Simulation summary

Calculations on cubic ordered AlAs₀.₂₅P₀.₇₅ (space group P4̄3m, No. 215) with PBEsol+D3 yield a m_h* (harmonic average over directions) of 0.307 m0 and an excess enthalpy over a mechanical mixture of F4̄3m AlAs and F4̄3m AlP of 5.109 meV per atom.

Calculations on a 2D sheet of monoclinic ordered SnS₀.₅Se₁.₅ (space group Pm, No. 6) (1 layer) with r2SCAN+rVV10 yield a m_h* (harmonic average over directions) of 0.405 m0.